Calculations on SnZnLi2Se2S2 in Pc with derived from HSE06, and from the study of doping limits (r2SCAN, against HSE06's band edges) yield a separation of the n-type and p-type Fermi-level pinning energies of 1.19 eV.
With DFT-r2SCAN, we obtain for Ba3YPd4 in P21/m a bulk modulus of 36 GPa.
Calculations on Sc27GeN24 in P4mm with DFT-r2SCAN yield a surface energy weighted by Wulff facet area fractions of 0.95 J m⁻², an area fraction of the dominant facet family in the Wulff shape of 52 %, a flatness of the minimum-surface-energy crystal shape of 2.15, an elongation of the Wulff shape of 1, a sphericity Ψ of the equilibrium particle shape of 0.75 and a formation energy ΔEf for a 5 nm crystallite of -1.901 eV atom⁻¹.
Calculations on GaCoLu in Pnma with DFT-r2SCAN yield a bulk modulus of 90 GPa.
With r2SCAN+rVV10, we obtain for Ni11Ge3S2 in I4/mmm a mass density of 7.93 g/cm^3, a crystal binding energy relative to isolated atoms of 4.85 eV atom⁻¹ and a density of states at the Fermi level of 0.318 per eV per atom.
With r2SCAN+rVV10, with faces that a learned potential relaxed and DFT didn't, we obtain for CuMgP in F-43m an energy of formation of a 5 nm nanocrystal based on surface slabs optimised with an ML potential instead of DFT of -0.325 eV atom⁻¹.
With DFT-r2SCAN, we obtain for Hf7Rh2B11 in Pmmm a magnetic moment of 0.00 μB per atom.
Calculations on AlCoO3(100) in Pna21 with DFT-r2SCAN (remark: with the H2O split) yield an E_ads (H2O, metal/metalloid ion site) of -3.40 eV.
With r2SCAN+U+rVV10, we obtain for the (110) surface of zinc metavanadate (ZnV2O6) in C2/c a surface formation energy of 0.47 J m⁻².
With DFT-HSE06, we obtain for SnAlInCdN4 in I-4 a computed smallest direct gap of 1.52 eV and a computed band-gap energy (incl. SOC) of 1.51 eV.
Calculations on the (010) surface of Na2Mo4O13 in P-1 with DFT-r2SCAN yield a surface formation energy of 0.31 J m⁻².
Calculations on YLu2SiC in Cmcm with DFT-PBEsol yield a shear elastic modulus of 56 GPa and a Young's modulus of 138 GPa.
Calculations on the neutral V(Te) defect in Cd3MgCa8As4Te6 in P-3m1 with r2SCAN+rVV10 yield a vacancy-induced Δμ_tot of 0.00 μ_B.
With r2SCAN+rVV10, we obtain for the (1-20) surface of Al19VTe10S20 in P1 a surface formation energy of 0.84 J m⁻².
With DFT-HSE06, we obtain for Al4Ga3SbAs6 in R3 an E_form of -0.50 eV atom⁻¹.
With DFT-r2SCAN, we obtain for magnesium dimolybdate (MgMo2O7) in Pa-3 a mass density of 3.06 g/cm^3 and a crystal binding energy relative to isolated atoms of 5.59 eV atom⁻¹.
With r2SCAN+rVV10, we obtain for barium thorate (BaThO3) in R-3 a bulk modulus of 86 GPa.
With r2SCANh, we obtain for marcasite lithium superoxide a computed band gap of 1.66 eV.
Calculations on InScS2 in R-3m with r2SCAN+rVV10 yield a magnetic moment of 0.00 μB per atom.
Calculations on the Sb(Te) defect in GaInMgTe4 in I-4 with the study of a defect (r2SCAN+rVV10, against HSE06's band edges) yield an energy of formation of the defect with the Fermi energy at the gap centre, in the growth limit that favours it of 0.96 eV.
With DFT-r2SCAN, we obtain for Ti2Hg4Te3S in P-3m1 a mass density of 7.72 g/cm^3, a crystal binding energy relative to isolated atoms of 2.66 eV atom⁻¹ and a density of states at the Fermi level of 0.27 per eV per atom.
Calculations on NbZrGe(110) in P4/nmm with DFT-r2SCAN yield a surface formation energy of 2.12 J m⁻².
Calculations on CaK2SiO4 in Pca21 with DFT-r2SCAN yield an E_form of -2.69 eV atom⁻¹.
Calculations on HfNb2O6 in P42/mnm with DFT-r2SCAN yield a bulk modulus of 238 GPa.
Calculations on the neutral V(Ga) defect in GaCaI3 in Pnma (at the Ga-rich extreme) with DFT-r2SCAN yield a defect formation enthalpy ΔHf of 0.72 eV.
With r2SCAN+rVV10, we obtain for PbTeSe3 in R3c a V/N of 32.1 A^3/atom.
With r2SCAN+rVV10, we obtain for Ga3AlTe4 in P3m1 a mass density of 5.05 g/cm^3, an energy relative to the most stable decomposition products of 5 meV per atom and a crystal binding energy relative to isolated atoms of 3.27 eV atom⁻¹.
Calculations on Rh3ErSi2(121) in Imma with DFT-r2SCAN yield a surface formation energy of 1.96 J m⁻².
Calculations on RbScO(CN2) in P4/nmm with r2SCAN+rVV10 yield a mass density of 2.91 g/cm^3, an energy relative to the most stable decomposition products of 88 meV per atom and a crystal binding energy relative to isolated atoms of 5.73 eV atom⁻¹.
Calculations on AlYLa2O6 in Cmc21 with r2SCAN+rVV10 yield a mass density of 5.58 g/cm^3, an energy relative to the most stable decomposition products of 62 meV per atom and a crystal binding energy relative to isolated atoms of 7.06 eV atom⁻¹.
With DFT-r2SCAN, we obtain for Ni2MgSi2 in I4/mmm a mass density of 4.75 g/cm^3, an energy relative to the most stable decomposition products of 52 meV per atom, a crystal binding energy relative to isolated atoms of 4.47 eV atom⁻¹ and a density of states at the Fermi level of 0.47 per eV per atom.
Calculations on the (001) surface of Fe2Al3 in I4/mmm with RPBE (remark: on (001), next to Al and Fe) yield a final-state energy EFS for N2 dissociation (adjacent fragments, RPBE) of 0.02 eV.